Simulation summary

When Y4Pd4AlBi (P4/m) (-3% uniaxial strain along [100]) is calculated with PW91 (remark: doubtful), the E_strained − E_unstrained is 5.432 meV per atom.
We ran RPBE on alpha-LiAlO2 (-1.5% uniaxial strain along [0001]) and found that its E_strained − E_unstrained is 1.462 meV per atom and its axial stress under uniaxial loading (tensile positive) is -3.692 GPa.
We ran GGA-PBE on Al2AsSb (P3m1) and found that its volume is 26.7 A^3/atom.
We ran GGA-PBEsol on Ag (Fm-3m) and found that its isotropic Poisson ratio (VRH) is 0.364, its longitudinal wave speed c_L in a polycrystal is 3.935 km/s, its polycrystalline shear wave velocity is 1.819 km/s and its θ_D from elastic constants is 239.1 K. In experiments on Ag (Fm-3m), the Poisson's ratio is 0.37 (fcc, annealed), the longitudinal speed of sound is 3700 m/s, or 3.7 km/s (298 K, approximate typical value), the transverse speed of sound is 1.59 km/s (293 K, isotropic solid) and the Debye temperature is 215 K (fcc).
We ran r²SCAN on RuB2 (Pmmn) (-2.4% uniaxial strain along [100]) (remark: without LO-TO splitting) and found that its highest-frequency Γ mode without LO–TO splitting is 851 1/cm.
When Cu2O (Pn-3m) is calculated with GGA-PBE, the cell length a is 4.308 Å, the mass density is 5.942 g cm⁻³ and the mean NN distance is 1.866 Å. Experimentally, it has a = 4.26 Å (cubic) and a density of 6 g/cm³ (cubic).
When Sc2O3 (R-3c) is calculated with GGA-PBEsol (remark: doubtful), the hole effective mass (harmonic mean over directions) is 1.337 m₀.
When MgAl2PbO6 (P4/mmm) (at 1.5 GPa) is calculated with LAK, the electronic DOS in a window of about ±0.2 eV centered on the Fermi energy is 0.634 states/eV per atom.
We ran r²SCAN on HfTiV2O8 (Cmm2) (+2% biaxial strain in the (010) plane) and found that its volume is 11.0 A^3/atom.
We ran PBE+D3(BJ) on BiSbTe3 (C2/m) (C2/m order with 56% unlike pairs) and found that its E_form is -0.17 eV/atom.
When TiTa3 (R-3m) is calculated with revTPSS, the electronic DOS in a window of about ±0.2 eV centered on the Fermi energy is 1.547 states/eV per atom and the mean magnitude of the group velocity on the Fermi surface is 4.010 10⁵ m/s.
When WTiSSe3 (P3m1) is calculated with MACE-MPA-0 (machine-learned potential) (remark: doubtful: it includes the strain energy of another functional's geometry), the E_form is -0.78 eV/atom.
We ran GGA-PBE on ZrCuInBi (P4/nmm) (-2% biaxial strain in the (001) plane) and found that its cell length a is 4.089 Å, its unit-cell parameter c is 10.02 Å, its mass density is 9.483 g cm⁻³, its mean NN distance is 2.857 Å, its shortest center-to-vertex distance in the Bi coordination polyhedron is 2.781 Å and its d_max from Bi to its first coordination shell is 2.975 Å.
When Sn2Si6C7Ge (P3m1) is calculated with optB88-vdW (remark: doubtful), the electronic DOS in a window of about ±0.4 eV centered on the Fermi energy is 0.109 states/eV per atom.
We ran SevenNet-0 (machine-learned potential) on LuTbCr4 (F-43m) and found that its volume is 16.7 A^3/atom.
We ran HSE06@PBE on K4AlTaCl12 (R-3m) (+1.6% biaxial strain in the (10-10) plane) and found that its calculated minimum vertical band gap is 2.889 eV.
When HgMgS2 (P3m1) is calculated with rSCAN, the CBM effective mass is 0.16 m₀.
When spinel MgGa2O4 (Fd-3m) (at 1.5 GPa) is calculated with GLLB-SC, the calculated minimum vertical band gap is 6.183 eV.
When TiNbCuAl5 (P4/mmm) (-1% biaxial strain in the (001) plane) is calculated with r²SCAN, the ε_zz (z normal to the (001) plane) is 0.586 %.
When InVSe4 (P21/c) (no spin) is calculated with DFT-LDA, the electronic DOS in a window of about ±0.4 eV centered on the Fermi energy is 0.694 states/eV per atom.
When TaZrC (P3m1) is calculated with MACE-MPA-0 (machine-learned potential), the c44 is 21.30 GPa, the isotropic Poisson ratio (VRH) is 0.360, the longitudinal wave speed c_L in a polycrystal is 4.633 km/s, the polycrystalline shear wave velocity is 2.167 km/s and the θ_D from elastic constants is 293.8 K.
When SiGe9 (R3m) is calculated with MACE-MPA-0 (machine-learned potential), the incompressibility is 75 GPa.
We ran AM05 on cubic PbTiO3 (Pm-3m) (started as Pmmm) (remark: doubtful: it includes the strain energy of another functional's geometry) and found that its relative total energy (Pm-3m phase taken as zero) is -0.01 meV per atom.
We ran GGA-PBEsol on Ga5P4As (R3m) (at 1 GPa) and found that its volume is 20.4 A^3/atom.